## Sr2TaP2 (P-421m)
DFT (r2SCAN) results
volume per atom: 25.1 Å^3/atom

## HoMnPS (No. 156)
r2SCAN+rVV10 results
remark: 4f moments left out
site magnetic moment (max.): 4.13 Bohr magnetons
μ_0M: 0.00 T
magnitude of the spin polarization at the Fermi level: 0.00 %
ferromagnetic stabilization energy relative to the lowest competing magnetic order: -180 meV per magnetic atom

## Fe2ScSbS5 (No. 12)
HSE06+D3 results
magnetic moment: 0.00 Bohr magnetons per atom

## LiSm2YTe5 (No. 12)
r2SCAN+rVV10 results
remark: 4f levels left out
calculated band-gap energy: 0.90 eV